Compound & Case & Theory & Remark & (+2/0) charge transition level above the VBM of amorphous HfO2 [eV] & (0/-1) charge transition level above the VBM of amorphous HfO2 [eV] \\
\hline
an O vacancy with added N near the interface of amorphous HfO2 on amorphous SiO2 (model 2) & 1.0 Å into the amorphous HfO2 from interface 1 & HISS & one site in one model; the same calculation in HSE06 missed its lab check & 2.43 & 2.71 \\